First-principles data

At the r2SCAN+SOC level, Si3GeC4 (space group Cm) (Cm order with 33% unlike pairs) (remark: doubtful: it includes the strain energy of another functional's geometry) shows a formation energy of -0.2 eV per atom.

At the r2SCAN level, AlKSeS (space group P1) shows a formation energy of -1.4 eV per atom.

At the r2SCAN level, MgHfN2 (space group I41/amd) shows a formation energy of -1.8 eV per atom.

At the LDA level, SrNi2O3 (space group Cmmm) (remark: doubtful: it includes the strain energy of another functional's geometry) shows a formation energy of -1.7 eV per atom.